Relaxed structures from a DFT study of an adlayer of OH on Al/Cu-terminated η2-CuAl(001) (axes b < c < a)

They can include metastable forms and reference structures, such as a clean host or a free molecule. Learned potentials proposed many of the starting structures, and made any amorphous part.

A slab (Al60Cu55H8O8), relaxed in rev-vdW-DF2 with the first 80 atoms held:
131
Lattice="11.861 0 0 -5.7262 10.3872 0 0 0 27.5" pbc="T T F"
Al 3.222 1.439 6
Cu 5.719 1.651 6.026
Al -0.295 3.516 6
Cu 2.202 3.728 6.026
Al 8.048 5.594 6
Cu -1.315 5.806 6.026
Al 4.531 7.671 6
Cu 7.028 7.883 6.026
Al 1.013 9.749 6
Cu 3.511 9.961 6.026
Al 8.217 1.863 6.053
Al 4.699 3.94 6.053
Al 1.182 6.018 6.053
Al -2.335 8.095 6.053
Al 6.008 10.173 6.053
Cu 1.074 1.818 7.314
Cu 9.417 3.895 7.314
Cu 5.9 5.973 7.314
Cu 2.382 8.05 7.314
Cu -1.135 10.128 7.314
Cu 10.333 1.429 7.399
Cu 6.815 3.507 7.399
Cu 3.298 5.584 7.399
Cu -0.219 7.662 7.399
Cu -3.737 9.739 7.399
Al 5.745 1.694 8.638
Al 2.228 3.772 8.638
Al -1.29 5.849 8.638
Al 7.054 7.926 8.638
Al 3.536 10.004 8.638
Al 2.954 0.985 8.86
Al -0.563 3.063 8.86
Al 7.78 5.14 8.86
Al 4.263 7.217 8.86
Al 0.745 9.295 8.86
Al 0.163 0.276 9.083
Al 8.507 2.353 9.083
Al 4.989 4.431 9.083
Al 1.472 6.508 9.083
Al -2.046 8.586 9.083
Cu 7.436 0.541 10.321
Cu 3.919 2.618 10.321
Cu 0.401 4.696 10.321
Cu -3.116 6.773 10.321
Cu 5.227 8.851 10.321
Cu 4.834 0.152 10.406
Cu 1.317 2.229 10.406
Cu -2.201 4.307 10.406
Cu 6.143 6.384 10.406
Cu 2.625 8.462 10.406
Al 9.552 0.107 11.668
Cu 0.189 0.319 11.694
Al 2.686 0.531 11.72
Al 6.035 2.185 11.668
Cu 8.532 2.397 11.694
Al -0.832 2.608 11.72
Al 2.517 4.262 11.668
Cu 5.015 4.474 11.694
Al 7.512 4.686 11.72
Al -1 6.34 11.668
Cu 1.497 6.551 11.694
Al 3.995 6.763 11.72
Al -4.518 8.417 11.668
Cu -2.02 8.629 11.694
Al 0.477 8.841 11.72
Cu 7.404 0.486 12.982
Cu 3.886 2.564 12.982
Cu 0.369 4.641 12.982
Cu -3.148 6.718 12.982
Cu 5.195 8.796 12.982
Cu 4.802 0.097 13.067
Cu 1.284 2.175 13.067
Cu -2.233 4.252 13.067
Cu 6.111 6.33 13.067
Cu 2.593 8.407 13.067
Al 0.214 0.362 14.305
Al 8.557 2.44 14.305
Al 5.04 4.517 14.305
Al 1.523 6.595 14.305
Al -1.995 8.672 14.305
Al 2.255 3.799 14.529
Al 5.73 1.707 14.625
Al -0.568 3.069 14.614
Al -1.325 5.907 14.572
Al 7.132 7.955 14.584
Al 2.947 0.997 14.701
Al 7.787 5.148 14.739
Al 4.295 7.23 14.71
Al 3.495 9.932 14.671
Al 0.709 9.361 14.771
Cu 10.269 1.302 15.879
Cu 0.568 5.013 15.896
Cu 7.627 0.857 15.973
Cu 4.083 3.018 16.029
Cu 3.218 5.457 15.97
Cu -0.259 7.537 15.999
Cu 5.466 9.165 16.01
Cu 6.725 3.333 16.106
Cu -3.829 9.626 16.106
Cu -2.866 7.194 16.241
Cu 1.925 8.757 16.892
Cu -0.616 3.218 17.087
Cu 2.933 1.197 17.218
Cu 7.961 5.192 17.24
Cu 4.039 7.484 17.232
Al 5.339 5.136 17.331
Al -1.651 9.26 17.346
Al 0.392 0.904 17.412
Al 8.827 2.742 17.434
Al 1.875 3.449 17.417
Al -1.353 5.592 17.502
Al 6.758 7.517 17.543
Al 1.559 6.384 17.78
Al 3.84 10.222 17.872
Al 5.096 2.265 18.081
O 8.642 1.296 18.648
O 11.212 0.099 18.758
O 2.093 4.771 18.773
O -0.105 6.285 18.821
O 4.998 3.999 18.886
H 7.678 1.184 18.954
O -1.137 9.177 19.029
H 3.01 4.751 19.125
H 5.955 9.644 19.086
O 6.034 1.281 19.191
O 6.844 8.259 19.165
H 5.645 0.378 19.315
H -0.685 8.343 19.264
H 0.011 5.702 19.599
H -4.143 8.395 19.569
H 5.576 4.15 19.659

A slab (Al60Cu55H10O10), relaxed in rev-vdW-DF2 with the first 80 atoms held:
135
Lattice="11.861 0 0 -5.7262 10.3872 0 0 0 27.5" pbc="T T F"
Al 3.222 1.439 6
Cu 5.719 1.651 6.026
Al -0.295 3.516 6
Cu 2.202 3.728 6.026
Al 8.048 5.594 6
Cu -1.315 5.806 6.026
Al 4.531 7.671 6
Cu 7.028 7.883 6.026
Al 1.013 9.749 6
Cu 3.511 9.961 6.026
Al 8.217 1.863 6.053
Al 4.699 3.94 6.053
Al 1.182 6.018 6.053
Al -2.335 8.095 6.053
Al 6.008 10.173 6.053
Cu 1.074 1.818 7.314
Cu 9.417 3.895 7.314
Cu 5.9 5.973 7.314
Cu 2.382 8.05 7.314
Cu -1.135 10.128 7.314
Cu 10.333 1.429 7.399
Cu 6.815 3.507 7.399
Cu 3.298 5.584 7.399
Cu -0.219 7.662 7.399
Cu -3.737 9.739 7.399
Al 5.745 1.694 8.638
Al 2.228 3.772 8.638
Al -1.29 5.849 8.638
Al 7.054 7.926 8.638
Al 3.536 10.004 8.638
Al 2.954 0.985 8.86
Al -0.563 3.063 8.86
Al 7.78 5.14 8.86
Al 4.263 7.217 8.86
Al 0.745 9.295 8.86
Al 0.163 0.276 9.083
Al 8.507 2.353 9.083
Al 4.989 4.431 9.083
Al 1.472 6.508 9.083
Al -2.046 8.586 9.083
Cu 7.436 0.541 10.321
Cu 3.919 2.618 10.321
Cu 0.401 4.696 10.321
Cu -3.116 6.773 10.321
Cu 5.227 8.851 10.321
Cu 4.834 0.152 10.406
Cu 1.317 2.229 10.406
Cu -2.201 4.307 10.406
Cu 6.143 6.384 10.406
Cu 2.625 8.462 10.406
Al 9.552 0.107 11.668
Cu 0.189 0.319 11.694
Al 2.686 0.531 11.72
Al 6.035 2.185 11.668
Cu 8.532 2.397 11.694
Al -0.832 2.608 11.72
Al 2.517 4.262 11.668
Cu 5.015 4.474 11.694
Al 7.512 4.686 11.72
Al -1 6.34 11.668
Cu 1.497 6.551 11.694
Al 3.995 6.763 11.72
Al -4.518 8.417 11.668
Cu -2.02 8.629 11.694
Al 0.477 8.841 11.72
Cu 7.404 0.486 12.982
Cu 3.886 2.564 12.982
Cu 0.369 4.641 12.982
Cu -3.148 6.718 12.982
Cu 5.195 8.796 12.982
Cu 4.802 0.097 13.067
Cu 1.284 2.175 13.067
Cu -2.233 4.252 13.067
Cu 6.111 6.33 13.067
Cu 2.593 8.407 13.067
Al 0.214 0.362 14.305
Al 8.557 2.44 14.305
Al 5.04 4.517 14.305
Al 1.523 6.595 14.305
Al -1.995 8.672 14.305
Al 5.721 1.703 14.55
Al -0.58 3.068 14.64
Al 2.25 3.797 14.595
Al 7.061 7.994 14.559
Al 0.744 9.282 14.632
Al 3.578 10.013 14.563
Al 2.954 0.999 14.705
Al 7.777 5.173 14.711
Al -1.307 5.786 14.69
Al 4.281 7.238 14.692
Cu 6.691 3.353 15.919
Cu 7.645 0.91 15.965
Cu 10.26 1.286 15.994
Cu -2.904 7.13 16.034
Cu -0.282 7.498 16.02
Cu 4.149 3.016 16.145
Cu 0.67 5.107 16.08
Cu 3.244 5.452 16.052
Cu -3.81 9.583 16.081
Cu 5.492 9.258 16.158
Cu -0.24 3.064 17.008
Cu 0.824 9.426 17.062
Cu 2.991 1.119 17.2
Cu 7.917 5.129 17.156
Cu 4.421 7.343 17.172
Al 1.949 7.207 17.345
Al 5.497 1.282 17.425
Al -1.675 9.183 17.393
Al 3.325 9.696 17.449
Al 0.481 0.778 17.544
Al 5.358 5.001 17.454
Al 6.92 7.487 17.532
Al 2.108 3.493 17.606
Al 8.223 2.064 18.108
O 8.689 3.726 18.432
Al -0.631 6.638 18.389
O 9.121 0.613 18.838
O 6.508 1.99 18.818
H 9.509 4.168 18.818
O 1.133 6.663 18.925
O -1.697 8.046 18.892
H 6.121 2.873 19.127
O 5.259 4.354 19.147
O -0.057 0.389 19.226
H 10.068 0.669 19.178
O 2.228 4.261 19.217
O -1.191 5.18 19.216
H 1.539 5.77 19.213
O -4.341 7.934 19.153
H -2.658 7.917 19.205
H 3.152 4.298 19.547
H -4.773 8.723 19.539
H -0.492 4.707 19.698
H 5.646 4.943 19.818
H 0.396 0.881 19.931

A slab (Al60Cu55H10O10), relaxed in rev-vdW-DF2 with the first 80 atoms held:
135
Lattice="11.861 0 0 -5.7262 10.3872 0 0 0 27.5" pbc="T T F"
Al 3.222 1.439 6
Cu 5.719 1.651 6.026
Al -0.295 3.516 6
Cu 2.202 3.728 6.026
Al 8.048 5.594 6
Cu -1.315 5.806 6.026
Al 4.531 7.671 6
Cu 7.028 7.883 6.026
Al 1.013 9.749 6
Cu 3.511 9.961 6.026
Al 8.217 1.863 6.053
Al 4.699 3.94 6.053
Al 1.182 6.018 6.053
Al -2.335 8.095 6.053
Al 6.008 10.173 6.053
Cu 1.074 1.818 7.314
Cu 9.417 3.895 7.314
Cu 5.9 5.973 7.314
Cu 2.382 8.05 7.314
Cu -1.135 10.128 7.314
Cu 10.333 1.429 7.399
Cu 6.815 3.507 7.399
Cu 3.298 5.584 7.399
Cu -0.219 7.662 7.399
Cu -3.737 9.739 7.399
Al 5.745 1.694 8.638
Al 2.228 3.772 8.638
Al -1.29 5.849 8.638
Al 7.054 7.926 8.638
Al 3.536 10.004 8.638
Al 2.954 0.985 8.86
Al -0.563 3.063 8.86
Al 7.78 5.14 8.86
Al 4.263 7.217 8.86
Al 0.745 9.295 8.86
Al 0.163 0.276 9.083
Al 8.507 2.353 9.083
Al 4.989 4.431 9.083
Al 1.472 6.508 9.083
Al -2.046 8.586 9.083
Cu 7.436 0.541 10.321
Cu 3.919 2.618 10.321
Cu 0.401 4.696 10.321
Cu -3.116 6.773 10.321
Cu 5.227 8.851 10.321
Cu 4.834 0.152 10.406
Cu 1.317 2.229 10.406
Cu -2.201 4.307 10.406
Cu 6.143 6.384 10.406
Cu 2.625 8.462 10.406
Al 9.552 0.107 11.668
Cu 0.189 0.319 11.694
Al 2.686 0.531 11.72
Al 6.035 2.185 11.668
Cu 8.532 2.397 11.694
Al -0.832 2.608 11.72
Al 2.517 4.262 11.668
Cu 5.015 4.474 11.694
Al 7.512 4.686 11.72
Al -1 6.34 11.668
Cu 1.497 6.551 11.694
Al 3.995 6.763 11.72
Al -4.518 8.417 11.668
Cu -2.02 8.629 11.694
Al 0.477 8.841 11.72
Cu 7.404 0.486 12.982
Cu 3.886 2.564 12.982
Cu 0.369 4.641 12.982
Cu -3.148 6.718 12.982
Cu 5.195 8.796 12.982
Cu 4.802 0.097 13.067
Cu 1.284 2.175 13.067
Cu -2.233 4.252 13.067
Cu 6.111 6.33 13.067
Cu 2.593 8.407 13.067
Al 0.214 0.362 14.305
Al 8.557 2.44 14.305
Al 5.04 4.517 14.305
Al 1.523 6.595 14.305
Al -1.995 8.672 14.305
Al 5.726 1.72 14.534
Al -0.578 3.07 14.639
Al 2.247 3.795 14.598
Al 7.069 7.994 14.551
Al 0.738 9.283 14.627
Al 3.582 10.017 14.556
Al 2.959 0.991 14.712
Al 7.767 5.167 14.727
Al -1.312 5.784 14.69
Al 4.283 7.235 14.68
Cu 7.643 0.907 15.951
Cu 10.257 1.291 15.991
Cu 6.679 3.333 15.974
Cu 3.251 5.454 16.037
Cu -2.906 7.127 16.039
Cu -0.285 7.493 16.016
Cu 4.139 3.017 16.142
Cu 0.665 5.102 16.074
Cu 5.492 9.254 16.125
Cu -3.812 9.574 16.108
Cu -0.255 3.067 17.012
Cu 0.821 9.419 17.048
Cu 4.421 7.351 17.15
Cu 3.012 1.117 17.209
Cu 7.902 5.121 17.172
Al 1.956 7.204 17.34
Al 5.529 1.316 17.406
Al -1.665 9.182 17.391
Al 3.327 9.685 17.433
Al 5.344 5.013 17.493
Al 6.915 7.508 17.522
Al 0.489 0.795 17.552
Al 2.096 3.49 17.621
Al 8.314 2.068 18.053
O 8.719 3.731 18.435
Al -0.607 6.631 18.389
O 9.142 0.593 18.827
H 9.533 4.181 18.829
O 6.61 1.849 18.886
O 1.15 6.658 18.916
O -1.674 8.045 18.898
H 10.116 0.599 19.144
O -0.119 0.381 19.175
O 2.251 4.319 19.19
O 5.045 4.565 19.181
O -1.185 5.194 19.238
H 1.569 5.749 19.187
H -2.618 7.889 19.222
O 7.491 7.901 19.187
H 5.569 3.815 19.512
H 3.202 4.414 19.457
H -5.481 9.955 19.574
H 6.611 1.241 19.651
H -0.495 4.715 19.728
H 7.094 7.357 19.889

A slab (Al60Cu55H10O10), relaxed in rev-vdW-DF2 with the first 80 atoms held:
135
Lattice="11.861 0 0 -5.7262 10.3872 0 0 0 27.5" pbc="T T F"
Al 3.222 1.439 6
Cu 5.719 1.651 6.026
Al -0.295 3.516 6
Cu 2.202 3.728 6.026
Al 8.048 5.594 6
Cu -1.315 5.806 6.026
Al 4.531 7.671 6
Cu 7.028 7.883 6.026
Al 1.013 9.749 6
Cu 3.511 9.961 6.026
Al 8.217 1.863 6.053
Al 4.699 3.94 6.053
Al 1.182 6.018 6.053
Al -2.335 8.095 6.053
Al 6.008 10.173 6.053
Cu 1.074 1.818 7.314
Cu 9.417 3.895 7.314
Cu 5.9 5.973 7.314
Cu 2.382 8.05 7.314
Cu -1.135 10.128 7.314
Cu 10.333 1.429 7.399
Cu 6.815 3.507 7.399
Cu 3.298 5.584 7.399
Cu -0.219 7.662 7.399
Cu -3.737 9.739 7.399
Al 5.745 1.694 8.638
Al 2.228 3.772 8.638
Al -1.29 5.849 8.638
Al 7.054 7.926 8.638
Al 3.536 10.004 8.638
Al 2.954 0.985 8.86
Al -0.563 3.063 8.86
Al 7.78 5.14 8.86
Al 4.263 7.217 8.86
Al 0.745 9.295 8.86
Al 0.163 0.276 9.083
Al 8.507 2.353 9.083
Al 4.989 4.431 9.083
Al 1.472 6.508 9.083
Al -2.046 8.586 9.083
Cu 7.436 0.541 10.321
Cu 3.919 2.618 10.321
Cu 0.401 4.696 10.321
Cu -3.116 6.773 10.321
Cu 5.227 8.851 10.321
Cu 4.834 0.152 10.406
Cu 1.317 2.229 10.406
Cu -2.201 4.307 10.406
Cu 6.143 6.384 10.406
Cu 2.625 8.462 10.406
Al 9.552 0.107 11.668
Cu 0.189 0.319 11.694
Al 2.686 0.531 11.72
Al 6.035 2.185 11.668
Cu 8.532 2.397 11.694
Al -0.832 2.608 11.72
Al 2.517 4.262 11.668
Cu 5.015 4.474 11.694
Al 7.512 4.686 11.72
Al -1 6.34 11.668
Cu 1.497 6.551 11.694
Al 3.995 6.763 11.72
Al -4.518 8.417 11.668
Cu -2.02 8.629 11.694
Al 0.477 8.841 11.72
Cu 7.404 0.486 12.982
Cu 3.886 2.564 12.982
Cu 0.369 4.641 12.982
Cu -3.148 6.718 12.982
Cu 5.195 8.796 12.982
Cu 4.802 0.097 13.067
Cu 1.284 2.175 13.067
Cu -2.233 4.252 13.067
Cu 6.111 6.33 13.067
Cu 2.593 8.407 13.067
Al 0.214 0.362 14.305
Al 8.557 2.44 14.305
Al 5.04 4.517 14.305
Al 1.523 6.595 14.305
Al -1.995 8.672 14.305
Al 5.752 1.792 14.543
Al -1.297 5.906 14.543
Al 7.132 7.949 14.549
Al -0.593 3.078 14.626
Al 2.263 3.788 14.552
Al 7.8 5.116 14.648
Al 4.353 7.227 14.749
Al 0.738 9.334 14.696
Al 3.514 9.921 14.705
Al 2.956 1.019 14.79
Cu 0.559 5.014 15.931
Cu 3.203 5.498 15.941
Cu 7.592 0.892 15.989
Cu 10.243 1.316 15.964
Cu -0.264 7.551 15.959
Cu 5.467 9.171 16.018
Cu 6.762 3.345 16.097
Cu -3.851 9.583 16.082
Cu 4.151 3.058 16.213
Cu -2.813 7.193 16.199
Cu 3.345 7.931 16.916
Cu -0.13 2.906 17.022
Cu 7.695 5.371 17.047
Cu 1.215 9.196 17.188
Cu 2.983 1.149 17.292
Al 5.273 5.145 17.387
Al -1.608 9.187 17.428
Al 5.534 1.231 17.491
Al 8.862 2.845 17.452
Al 2.095 3.703 17.525
Al -1.358 5.612 17.486
Al 6.831 7.609 17.478
Al 0.27 0.576 17.772
Al 9.122 0.002 17.935
Al 1.376 6.55 17.854
O -2.073 4.17 18.451
O 8.61 1.602 18.81
O 2.172 5.101 18.782
O -0.271 6.363 18.789
O 5.014 10.239 18.829
O 1.647 0.578 18.961
H 7.633 1.632 19.116
O 6.029 1.706 19.148
O 4.773 5.022 19.112
H 3.14 5.2 19.079
H -0.707 7.233 19.102
O -1.632 8.565 19.119
H 5.377 9.348 19.136
O 6.535 8.069 19.179
H -1.652 3.913 19.298
H 5.673 2.554 19.471
H -4.565 8.48 19.63
H 1.599 1.26 19.655
H 5.255 5.63 19.7
H -1.516 9.225 19.822

A slab (Al60Cu55H10O10), relaxed in rev-vdW-DF2 with the first 80 atoms held:
135
Lattice="11.861 0 0 -5.7262 10.3872 0 0 0 27.5" pbc="T T F"
Al 3.222 1.439 6
Cu 5.719 1.651 6.026
Al -0.295 3.516 6
Cu 2.202 3.728 6.026
Al 8.048 5.594 6
Cu -1.315 5.806 6.026
Al 4.531 7.671 6
Cu 7.028 7.883 6.026
Al 1.013 9.749 6
Cu 3.511 9.961 6.026
Al 8.217 1.863 6.053
Al 4.699 3.94 6.053
Al 1.182 6.018 6.053
Al -2.335 8.095 6.053
Al 6.008 10.173 6.053
Cu 1.074 1.818 7.314
Cu 9.417 3.895 7.314
Cu 5.9 5.973 7.314
Cu 2.382 8.05 7.314
Cu -1.135 10.128 7.314
Cu 10.333 1.429 7.399
Cu 6.815 3.507 7.399
Cu 3.298 5.584 7.399
Cu -0.219 7.662 7.399
Cu -3.737 9.739 7.399
Al 5.745 1.694 8.638
Al 2.228 3.772 8.638
Al -1.29 5.849 8.638
Al 7.054 7.926 8.638
Al 3.536 10.004 8.638
Al 2.954 0.985 8.86
Al -0.563 3.063 8.86
Al 7.78 5.14 8.86
Al 4.263 7.217 8.86
Al 0.745 9.295 8.86
Al 0.163 0.276 9.083
Al 8.507 2.353 9.083
Al 4.989 4.431 9.083
Al 1.472 6.508 9.083
Al -2.046 8.586 9.083
Cu 7.436 0.541 10.321
Cu 3.919 2.618 10.321
Cu 0.401 4.696 10.321
Cu -3.116 6.773 10.321
Cu 5.227 8.851 10.321
Cu 4.834 0.152 10.406
Cu 1.317 2.229 10.406
Cu -2.201 4.307 10.406
Cu 6.143 6.384 10.406
Cu 2.625 8.462 10.406
Al 9.552 0.107 11.668
Cu 0.189 0.319 11.694
Al 2.686 0.531 11.72
Al 6.035 2.185 11.668
Cu 8.532 2.397 11.694
Al -0.832 2.608 11.72
Al 2.517 4.262 11.668
Cu 5.015 4.474 11.694
Al 7.512 4.686 11.72
Al -1 6.34 11.668
Cu 1.497 6.551 11.694
Al 3.995 6.763 11.72
Al -4.518 8.417 11.668
Cu -2.02 8.629 11.694
Al 0.477 8.841 11.72
Cu 7.404 0.486 12.982
Cu 3.886 2.564 12.982
Cu 0.369 4.641 12.982
Cu -3.148 6.718 12.982
Cu 5.195 8.796 12.982
Cu 4.802 0.097 13.067
Cu 1.284 2.175 13.067
Cu -2.233 4.252 13.067
Cu 6.111 6.33 13.067
Cu 2.593 8.407 13.067
Al 0.214 0.362 14.305
Al 8.557 2.44 14.305
Al 5.04 4.517 14.305
Al 1.523 6.595 14.305
Al -1.995 8.672 14.305
Al 2.954 0.988 14.648
Al 5.777 1.698 14.558
Al 2.213 3.807 14.561
Al 7.75 5.16 14.625
Al -1.278 5.873 14.608
Al 4.289 7.195 14.622
Al 7.08 7.967 14.587
Al 3.561 10.017 14.609
Al -0.565 3.078 14.693
Al 0.755 9.292 14.683
Cu 6.756 3.37 15.946
Cu 4.132 2.976 15.954
Cu 3.206 5.467 15.96
Cu -3.804 9.622 16.026
Cu 7.668 0.938 16.093
Cu 10.277 1.271 16.07
Cu 0.652 5.104 16.142
Cu -2.915 7.191 16.127
Cu -0.331 7.534 16.069
Cu 5.51 9.233 16.137
Cu 8.119 5.122 16.995
Cu 4.102 7.512 16.993
Cu 3.028 1.113 17.102
Cu 0.791 9.447 17.149
Cu -0.416 3.157 17.16
Al 5.508 1.367 17.476
Al 8.905 2.865 17.531
Al 2.09 3.421 17.482
Al 1.737 7.094 17.512
Al 6.707 7.349 17.544
Al 0.54 0.84 17.601
Al -1.401 5.498 17.645
Al -1.723 9.202 17.577
Al 3.28 9.758 17.648
Al 4.91 4.183 18.008
O 5.803 5.745 18.398
O 5.714 2.712 18.756
O 3.219 4.207 18.776
O 8.21 2.474 19.115
H 6.73 2.683 19.059
H 2.804 5.068 19.116
O 7.109 7.945 19.131
O 0.145 0.238 19.185
O 1.802 6.429 19.193
O -2.12 8.6 19.163
H 6.052 5.954 19.328
O -1.072 6.059 19.262
H -3.791 8.178 19.28
O 3.552 10.341 19.265
H -1.703 7.732 19.404
H -5.285 9.697 19.367
H 10.245 0.086 19.469
H 8.512 1.585 19.451
H -0.131 6.059 19.536
H 2.04 7.063 19.892

A slab (Al60Cu55H10O10), relaxed in rev-vdW-DF2 with the first 80 atoms held:
135
Lattice="11.861 0 0 -5.7262 10.3872 0 0 0 27.5" pbc="T T F"
Al 3.222 1.439 6
Cu 5.719 1.651 6.026
Al -0.295 3.516 6
Cu 2.202 3.728 6.026
Al 8.048 5.594 6
Cu -1.315 5.806 6.026
Al 4.531 7.671 6
Cu 7.028 7.883 6.026
Al 1.013 9.749 6
Cu 3.511 9.961 6.026
Al 8.217 1.863 6.053
Al 4.699 3.94 6.053
Al 1.182 6.018 6.053
Al -2.335 8.095 6.053
Al 6.008 10.173 6.053
Cu 1.074 1.818 7.314
Cu 9.417 3.895 7.314
Cu 5.9 5.973 7.314
Cu 2.382 8.05 7.314
Cu -1.135 10.128 7.314
Cu 10.333 1.429 7.399
Cu 6.815 3.507 7.399
Cu 3.298 5.584 7.399
Cu -0.219 7.662 7.399
Cu -3.737 9.739 7.399
Al 5.745 1.694 8.638
Al 2.228 3.772 8.638
Al -1.29 5.849 8.638
Al 7.054 7.926 8.638
Al 3.536 10.004 8.638
Al 2.954 0.985 8.86
Al -0.563 3.063 8.86
Al 7.78 5.14 8.86
Al 4.263 7.217 8.86
Al 0.745 9.295 8.86
Al 0.163 0.276 9.083
Al 8.507 2.353 9.083
Al 4.989 4.431 9.083
Al 1.472 6.508 9.083
Al -2.046 8.586 9.083
Cu 7.436 0.541 10.321
Cu 3.919 2.618 10.321
Cu 0.401 4.696 10.321
Cu -3.116 6.773 10.321
Cu 5.227 8.851 10.321
Cu 4.834 0.152 10.406
Cu 1.317 2.229 10.406
Cu -2.201 4.307 10.406
Cu 6.143 6.384 10.406
Cu 2.625 8.462 10.406
Al 9.552 0.107 11.668
Cu 0.189 0.319 11.694
Al 2.686 0.531 11.72
Al 6.035 2.185 11.668
Cu 8.532 2.397 11.694
Al -0.832 2.608 11.72
Al 2.517 4.262 11.668
Cu 5.015 4.474 11.694
Al 7.512 4.686 11.72
Al -1 6.34 11.668
Cu 1.497 6.551 11.694
Al 3.995 6.763 11.72
Al -4.518 8.417 11.668
Cu -2.02 8.629 11.694
Al 0.477 8.841 11.72
Cu 7.404 0.486 12.982
Cu 3.886 2.564 12.982
Cu 0.369 4.641 12.982
Cu -3.148 6.718 12.982
Cu 5.195 8.796 12.982
Cu 4.802 0.097 13.067
Cu 1.284 2.175 13.067
Cu -2.233 4.252 13.067
Cu 6.111 6.33 13.067
Cu 2.593 8.407 13.067
Al 0.214 0.362 14.305
Al 8.557 2.44 14.305
Al 5.04 4.517 14.305
Al 1.523 6.595 14.305
Al -1.995 8.672 14.305
Al 5.751 1.8 14.534
Al -1.3 5.903 14.54
Al 7.13 7.952 14.54
Al -0.589 3.082 14.636
Al 2.272 3.792 14.554
Al 7.797 5.103 14.643
Al 0.734 9.34 14.692
Al 3.515 9.925 14.697
Al 2.953 1.024 14.796
Al 4.364 7.214 14.764
Cu 0.559 5.01 15.931
Cu -0.276 7.555 15.948
Cu 7.595 0.888 15.981
Cu 10.261 1.311 15.957
Cu 3.187 5.5 15.985
Cu 5.465 9.18 16.001
Cu 6.749 3.333 16.126
Cu -3.855 9.579 16.096
Cu 4.161 3.065 16.229
Cu -2.823 7.187 16.182
Cu 3.373 7.909 16.932
Cu -0.073 2.872 17.027
Cu 7.65 5.392 17.022
Cu 1.241 9.168 17.163
Cu 2.997 1.161 17.292
Al 8.847 2.794 17.435
Al -1.593 9.203 17.408
Al 5.548 1.244 17.478
Al 2.131 3.746 17.535
Al 5.244 5.119 17.46
Al -1.37 5.604 17.455
Al 6.845 7.643 17.463
Al 0.312 0.552 17.8
Al 1.339 6.601 17.797
Al 3.467 10.357 17.908
O -2.136 4.168 18.395
O 8.648 1.551 18.797
O -0.315 6.352 18.796
O 5.066 10.194 18.824
O 2.049 5.137 18.883
O 1.716 0.539 18.954
H 7.674 1.524 19.123
H -0.77 7.217 19.098
O 6.284 7.942 19.125
O -1.579 8.625 19.108
H 5.409 9.264 19.108
O 6.103 1.529 19.157
O 4.958 5.396 19.173
H -1.826 3.959 19.299
H 4.024 5.355 19.448
H 5.831 7.128 19.459
H 1.428 4.958 19.618
H -2.394 8.764 19.623
H 1.673 1.163 19.701
H 5.654 1.031 19.859
